Calculated properties

RPBE-D3//r2SCAN+rVV10 predicts that InMe3 adsorbed on Ge(111), with one H on each top Ge atom (coverage 0.80 per nm², reacted: split into InC2H6 (on Ge) and CH4 (with H from the surface, unbound), 1 In-C bond opened) (remark: not checked against measurements; other products may be lower) has a reactive adsorption energy from the gas (negative if exothermic) of -1.63 eV.

RPBE-D3//r2SCAN+rVV10 gives NbCl5 on clean monoclinic HfO2(-111) (coverage 0.76 per nm², reacted: split into NbCl4 (on Hf and O) and Cl (on Hf), 1 Nb-Cl bond opened) (remark: not checked against measurements; other products may be lower) a reactive adsorption energy from the gas (negative if exothermic) of -2.86 eV.

rev-vdW-DF2 predicts that O3 on the bare TiC(100) surface (coverage 0.82 per nm², reacted: split into 3 × O (on C and Ti), 2 O-O bonds opened) (remark: the same calculation in r2SCAN+rVV10 missed its lab check; other products may be lower) has a reactive adsorption energy from the gas (negative if exothermic) of -9.04 eV.

r2SCAN+rVV10 gives adsorbed HBr on a hydroxylated α-Al2O3(0001) slab with 5.1 terminal OH and 5.1 bridging OH per square nanometre (coverage 0.73 per nm², reacted: split into Br (on Al) and H (on O), 1 Br-H bond opened) (remark: not checked against measurements; other products may be lower) a reactive adsorption energy from the gas (negative if exothermic) of -1.22 eV.

HSE06-D3//r2SCAN+rVV10 gives SiMe3(NHSiMe3) adsorbed on bare GaN(10-10) (coverage 0.55 per nm², reacted: split into Si2C5H16N (on Ga and N) and CH3 (on Ga), 1 Si-C bond opened) (remark: not checked against measurements; other products may be lower) a reactive adsorption energy from the gas (negative if exothermic) of -3.85 eV.

vdW-DF2 gives ZrCl4 adsorbed on bare W-terminated WC(0001) (coverage 1.14 per nm², reacted: split into ZrCl2 (on W) and 2 × Cl (on W), 2 Zr-Cl bonds opened) (remark: the same calculation in r2SCAN+rVV10 missed its lab check; other products may be lower) a reactive adsorption energy from the gas (negative if exothermic) of -1.53 eV.

vdW-DF2 predicts that CO2 on the clean Ta-terminated (0001) surface of θ-TaN (coverage 1.12 per nm², reacted: split into O (on Ta) and CO (on Ta), 1 C-O bond opened) (remark: the same calculation in r2SCAN+rVV10 missed its lab check; the surface is metastable, as it has a lower form; other products may be lower) has a reactive adsorption energy from the gas (negative if exothermic) of -4.74 eV.

rev-vdW-DF2//r2SCAN+rVV10 predicts that SiMe3(NHSiMe3) adsorbed on bare rutile SnO2(110) (coverage 0.78 per nm², reacted: split into SiC3H10N (on O) and SiC3H9 (on O), 1 Si-C and 1 Si-N bonds opened and 1 C-N bond formed) (remark: not checked against measurements; electrons probably enter the slab's conduction band, so it's sensitive to the cell and method; depends on the slab's thickness; other products may be lower) has a reactive adsorption energy from the gas (negative if exothermic) of -3.31 eV.

r2SCAN+rVV10 gives Si2H6 adsorbed on bare wurtzite ZnO(10-10) (coverage 0.75 per nm², reacted: split into Si2H4 (on O and Zn) and 2 × H (on Zn), 2 Si-H bonds opened) (remark: not checked against measurements; other products may be lower) a reactive adsorption energy from the gas (negative if exothermic) of -2.51 eV.

RPBE predicts that PH3 on the bare RuO2(110) surface (coverage 0.85 per nm², reacted: split into PH2 (on O and Ru) and H (on Ru), 1 P-H bond opened) (remark: the same calculation in r2SCAN+rVV10 missed its lab check; the slab's magnetism is unchecked; other products may be lower) has a reactive adsorption energy from the gas (negative if exothermic) of -1.14 eV.

r2SCAN+rVV10 predicts that H2O2 on the bare In0.5Ga0.5As(110) surface (coverage 0.69 per nm², reacted: split into OH (on As) and OH (on Ga), 1 O-O bond opened) (remark: this method missed its lab check; the alloy is an ordered stand-in; other products may be lower) has a reactive adsorption energy from the gas (negative if exothermic) of -3.74 eV.

rev-vdW-DF2//r2SCAN+rVV10 predicts that F2 adsorbed on Si0.5Ge0.5(100) with OH on the Si and H on the Ge of each dimer, on alternate sides of the row (coverage 0.82 per nm², reacted: split into 2 × F (on Si), 1 F-F bond opened) (remark: not checked against measurements; one random arrangement of the alloy) has a reactive adsorption energy from the gas (negative if exothermic) of -7.65 eV.